DFT results

La on Hf's site in a stack of monoclinic HfO2(010) between TiN(001) electrodes with 3.7 more O per nm², 5.9 Å from the electrode's outer plane at interface 1, in the monoclinic HfO2, at a site bonded to 7 O, 9.4×10¹³ per cm²
functional: HSE06
remark: one site in one model; a hybrid's energy for a metal is a doubtful reference; not checked against measurements
formation energy at the electrode's Fermi level (against double hcp La and hcp Hf): 1.59 eV

pristine (1̄11) facet of m-HfO₂, Ta atom (in C8H24N4Ta; bonded to 4 N, and to 2 O of the surface) of the adsorbed product of the step Ta(NMe2)5 → Ta(NMe2)4* + NMe2*, adsorption density 0.76 nm⁻²
functional: r2SCAN ΔSCF on r2SCAN+rVV10 geometries
remark: not checked against measurements; the product may have lower forms; less sure, as electrons probably drifted into a level that the hole pulls down; less sure for a transition metal in a compound
core-level Ta 4f7/2 binding-energy shift (relative to Ta bonded to 5 N in gaseous Ta(NMe2)5): 1.40 eV
final-state (screening) part of the Ta 4f7/2 shift (relative to Ta bonded to 5 N in gaseous Ta(NMe2)5): -0.91 eV

the aqueous cleavage of the Si-O bond of SiF3-OAl(OH)2(H2O) (a cluster model of a silicate of Al) by F⁻, 3 further explicit waters, etchant at 1 mol/L, associative path
functional: ωB97M-V/SMD//B3LYP-D4
remark: this method missed its lab check; the metal has fewer neighbors than in many solids, so may react far more easily than its film; the metal may hold too few waters; forms with a further bridge, which can be much lower, were left out
Gibbs energy barrier at 25 °C (largest rise from the reactants or any minimum reached first): 30.5 kJ/mol
log10 of the Eyring rate per bond in s⁻¹ (25 °C, 1 mol/L of etchant): 7.4

ZnInGaO4 (R3m), Sr on Zn's site, ordered model, neutral, averaged over directions
functional: PBEsol (partly with r2SCAN force constants) + T-matrix and Boltzmann transport
remark: the same calculation in r2SCAN missed its lab check; the real, disordered material conducts heat much less well
lattice thermal conductivity at 300 K (1e17 defects/cm³): 22.7 W/(m K)
lattice thermal conductivity at 300 K (1e18 defects/cm³): 22.5 W/(m K)
lattice thermal conductivity at 300 K (1e19 defects/cm³): 20.9 W/(m K)
lattice thermal conductivity at 300 K (1e20 defects/cm³): 15.3 W/(m K)
lattice thermal conductivity at 300 K (1e21 defects/cm³): 7.98 W/(m K)

HfZrO4 (Pc), Si on Hf's site, net spin 0 μB at charge 0 and 1 μB at charge -1, in a metastable form at charge -1
functional: HSE06
remark: it has rearranged away from the named sites; the host also self-traps holes; such energies were too low in their lab check
vertical emission energy if radiative (hole capture at charge -1): 4.19 eV

C(100)-(2×1):H diamond, singly H-terminated dimer atoms, etch step (*C)2CH2 + H(g) → (*C)CH3 + *C• (H• breaking the C-C back bond; once the site has reacted with 1 H2), cell area 1.01 nm²
functional: rev-vdW-DF2//r2SCAN+rVV10
remark: r2SCAN+rVV10 missed its lab check on barriers; semilocal DFT tends to lower or remove radicals' barriers
activation barrier (from the adsorbed state): 1.30 eV
transition-state energy (relative to the separated reactants): 1.20 eV
reverse barrier: 1.24 eV
overall barrier (largest rise from any state to a later one): 1.30 eV

amorphous oxide with a metal composition of In:Ga:Zn = 1:1:2, Zn atom (bonded to 4 O; 3.94 Å from the defect) at an O vacancy (charge +2; the missing O was bonded to 4 Zn; nearest metals Zn at 2.2 Å, Zn at 2.5 Å, Zn at 2.6 Å, Ga at 3.3 Å and Ga at 3.6 Å)
functional: r²SCAN
remark: such values missed their lab check; a learned potential made the glass; the sign means little, as η is near 1
quadrupole coupling C_Q of ⁶⁷Zn: 21.0 MHz
field-gradient asymmetry η: 0.92

extra Ag atom in porous OSG (SiCOH) with CH3:Si = 2:3, charge state 0, averaged over the lowest-energy site in each cell
functional: DD-PBE0 on r2SCAN geometries
remark: not checked against measurements; the glass is a bond-switching model
solution energy (against a free Ag atom): 0.10 eV